Simulation summary

Formula, Space group, Method, Result
monoclinic AlGaO3, Cm, LDA, cell volume per atom 9.7 Å^3/atom
rhombohedral AgBi2Co2Cu3, R3m, PBEsol, volumetric mass density 10.63 g/cc; mean distance to the closest neighbouring atom 2.511 Å; cell length a 4.049 Å; lattice parameter c 27.55 Å; average first-shell bond length around the Bi site 2.913 Å